When FeMnPtTi in F-43m is calculated with DFT (PBEsol), the lowest zone-center optical phonon frequency (negative if imaginary) is 178.9 1/cm.

We ran SevenNet-l3i5 (machine-learned potential) on Cu2C2N2TeSe in P3m1 and found that its Hill shear modulus is 9.30 GPa, its Young's modulus E in the Hill approximation is 25.77 GPa, its C11 is 38.54 GPa, its C12 is 25.06 GPa, its C13 is 33.74 GPa and its C33 is 124.6 GPa.

We ran optPBE-vdW on Mg3Ga2O6 in R3m and found that its conduction-band effective mass is 0.30 m_0.

When Al2Ca2Te5 in P-3m1 is calculated with HSE06+D3, the D_calc is 4.318 g cm⁻³, the avg. NN distance rNN is 2.751 Å, the unit-cell parameter a is 4.330 Å, the lattice parameter c is 18.29 Å and the average Te-site bond length (first coordination sphere) is 2.875 Å.

When BGaN2 in Aem2 (4 GPa) is calculated with r2SCAN+rVV10, the cell volume per atom is 9.9 Å^3/atom.

We ran DFT (PBEsol) on Cd3Y2O6 in R3m and found that its conduction-band effective mass is 0.23 m_0.

We ran PET-MAD-S 1.6+D3(BJ) (machine-learned potential) on BaFLiTe in P4/nmm and found that its cell volume per atom is 24.2 Å^3/atom.

We ran DFT (r2SCAN) on LaMnP2V in I-4m2 (remark: doubtful) and found that its mean density of states in a window of roughly ±0.2 eV centred on EF is 0.469 states/eV per atom, its spin polarisation near the Fermi level is -33.27 %, its Hill shear modulus is 46.24 GPa, its Young's modulus E in the Hill approximation is 118.0 GPa, its C11 is 154.4 GPa and its C12 is 52.53 GPa.